Calculations on ZrCo6SiGe5 [P6mm] (ε_biax = +3% in the (0001) plane, all other strains zero) with GGA-PBEsol yield a mean nearest-neighbour (NN) spacing of 2.435 angstrom, a min. Ge–1NN distance of 2.414 angstrom and a longest Ge–X distance (X = first-shell neighbor) of 2.662 angstrom.
Calculations on tetragonal scheelite NaO4I (ε_biax = +3% in the (001) plane, all other strains zero) with GGA-PBE yield a mean nearest-neighbour (NN) spacing of 1.949 angstrom, a min. Na–1NN distance of 2.675 angstrom and a longest Na–X distance (X = first-shell neighbor) of 2.703 angstrom.
Calculations on a sheet of Sc2Te3 (+1% uniaxial strain along a shortest lattice vector) with GGA-PBE yield a mean nearest-neighbour (NN) spacing of 2.888 angstrom, an out-of-plane distance between the outermost atoms of 6.880 angstrom, a min. Te–1NN distance of 2.845 angstrom, a longest Te–X distance (X = first-shell neighbor) of 3.077 angstrom and an in-plane strain perpendicular to the loading direction of -0.227 %.
With GGA-PBEsol, we obtain for RuVO4 [Cmmm] (+3% biaxial strain in the (001) plane, other dimensions held) a mean nearest-neighbour (NN) spacing of 1.942 angstrom, a min. V–1NN distance of 1.915 angstrom and a longest V–X distance (X = first-shell neighbor) of 1.951 angstrom.